Calculated properties

Calculations on Heusler TiMnCo2 with r2SCAN meta-GGA yield a largest atom-resolved magnetic moment of 3.35 μB, a μ_0M_s of 1.17 T, an abs(P(E_F)) of 84 % and an energy of the lowest non-ferromagnetic order relative to the ferromagnetic state of 163 meV per magnetic atom. With r2SCAN meta-GGA, we obtain for BaSrY2S5 in Pnma a ΔH_f of -2.4 eV atom⁻¹. With r²SCAN+U+rVV10, we obtain for LaVF7 in P21/c a ΔH_f of -3.7 eV atom⁻¹. With r²SCAN+rVV10, we obtain for Cu3AlP2 in Pmm2 an atomic volume of 15 Å3/atom.